Simulation summary

compound, space group, case, functional, result
monoclinic Sc5Nb2O12 (scandium niobium oxide), "C2/m, monoclinic", -, PBEsol+DMFT, largest lasting moment of a d shell in the paramagnet 0.026 μB; largest instantaneous moment of a d shell 1.412 μB; mass enhancement of the quasiparticles 1.100
hexagonal intermetallic Ru2Ir, "P63/mmc, hexagonal", -, PBEsol+DMFT, largest lasting moment of a d shell in the paramagnet 0.089 μB; largest instantaneous moment of a d shell 1.584 μB; mass enhancement of the quasiparticles 1.127
orthorhombic intermetallic FeAlGa, "Fdd2, orthorhombic", -, PBEsol+DMFT, largest lasting moment of a d shell in the paramagnet 0.060 μB; largest instantaneous moment of a d shell 1.709 μB
YCrF6, R-3, -1.5% biaxial strain in the (0001) plane, PBEsol+DMFT, largest lasting moment of a d shell in the paramagnet 2.931 μB; largest instantaneous moment of a d shell 3.014 μB
monoclinic V4Se5S3, "Cm, monoclinic", -, PBEsol+DMFT, largest lasting moment of a d shell in the paramagnet 0.672 μB; largest instantaneous moment of a d shell 1.908 μB; mass enhancement of the quasiparticles 1.595
ZrTi3Ag4In4, P-43m, -, PBEsol+DMFT, largest lasting moment of a d shell in the paramagnet 0.090 μB; largest instantaneous moment of a d shell 1.700 μB
rhombohedral CaPdBi2O6 (calcium palladium bismuth oxide), "R3, rhombohedral", -, PBEsol+DMFT, largest lasting moment of a d shell in the paramagnet 0.021 μB; largest instantaneous moment of a d shell 1.101 μB
tetragonal intermetallic Ti5Pt3, "P-4m2, tetragonal", -, PBEsol+DMFT, largest lasting moment of a d shell in the paramagnet 0.161 μB; largest instantaneous moment of a d shell 1.628 μB; mass enhancement of the quasiparticles 1.172
L12 FePd3, Pm-3m, -, PBEsol+DMFT, largest lasting moment of a d shell in the paramagnet 3.014 μB; largest instantaneous moment of a d shell 3.119 μB
hexagonal MoN (molybdenum nitride), "P63/mmc, hexagonal", at 6 GPa, PBEsol+DMFT, largest lasting moment of a d shell in the paramagnet 0.109 μB; largest instantaneous moment of a d shell 1.666 μB; mass enhancement of the quasiparticles 1.109
B2 RhHf, -, -, PBEsol+DMFT, largest lasting moment of a d shell in the paramagnet 0.086 μB; largest instantaneous moment of a d shell 1.230 μB; mass enhancement of the quasiparticles 1.067
cubic intermetallic YCo4Ga, "F-43m, cubic", -2% uniaxial strain along [001], PBEsol+DMFT, largest lasting moment of a d shell in the paramagnet 0.665 μB; largest instantaneous moment of a d shell 1.556 μB; mass enhancement of the quasiparticles 2.148
tetragonal intermetallic LaTi2Ga2, "I4/mmm, tetragonal", -, PBEsol+DMFT, largest lasting moment of a d shell in the paramagnet 0.550 μB; largest instantaneous moment of a d shell 1.713 μB; mass enhancement of the quasiparticles 1.440
cubic intermetallic PdNiIn2, "Fm-3m, cubic", -, PBEsol+DMFT, largest lasting moment of a d shell in the paramagnet 0.059 μB; largest instantaneous moment of a d shell 0.930 μB; mass enhancement of the quasiparticles 1.177
rhombohedral MoS2, -, at 1 GPa, PBEsol+DMFT, largest lasting moment of a d shell in the paramagnet 0.000 μB; largest instantaneous moment of a d shell 1.726 μB
hexagonal intermetallic NbAl, "P63/mmc, hexagonal", -, PBEsol+DMFT, largest lasting moment of a d shell in the paramagnet 0.089 μB; largest instantaneous moment of a d shell 1.742 μB; mass enhancement of the quasiparticles 1.102
orthorhombic intermetallic TiSn, "Pnma, orthorhombic", -, PBEsol+DMFT, largest lasting moment of a d shell in the paramagnet 0.131 μB; largest instantaneous moment of a d shell 1.696 μB; mass enhancement of the quasiparticles 1.224
orthorhombic Ca2Co4Si2GeSb, "Amm2, orthorhombic", -, PBEsol+DMFT, largest lasting moment of a d shell in the paramagnet 0.153 μB; largest instantaneous moment of a d shell 1.369 μB; mass enhancement of the quasiparticles 1.308
monoclinic intermetallic VAu5, "P2/m, monoclinic", +1.5% biaxial strain in the (001) plane, PBEsol+DMFT, largest lasting moment of a d shell in the paramagnet 3.161 μB; largest instantaneous moment of a d shell 3.358 μB
Co8N, Fm-3m, +4.5% shear strain between [001] and [110], PBEsol+DMFT, largest lasting moment of a d shell in the paramagnet 1.264 μB; largest instantaneous moment of a d shell 1.773 μB; mass enhancement of the quasiparticles 2.498
tetragonal intermetallic Fe2Al, "I4/mcm, tetragonal", -, PBEsol+DMFT, largest lasting moment of a d shell in the paramagnet 1.692 μB; largest instantaneous moment of a d shell 2.292 μB; mass enhancement of the quasiparticles 3.734
VWS2Te2, P-6m2, -, PBEsol+DMFT, largest lasting moment of a d shell in the paramagnet 0.639 μB; largest instantaneous moment of a d shell 1.877 μB; mass enhancement of the quasiparticles 1.375
hexagonal Laves phase Be2V, -, -, PBEsol+DMFT, largest lasting moment of a d shell in the paramagnet 0.508 μB; largest instantaneous moment of a d shell 1.987 μB; mass enhancement of the quasiparticles 1.494
ScTiAl6, P-6m2, -, PBEsol+DMFT, largest lasting moment of a d shell in the paramagnet 0.214 μB; largest instantaneous moment of a d shell 1.679 μB; mass enhancement of the quasiparticles 1.099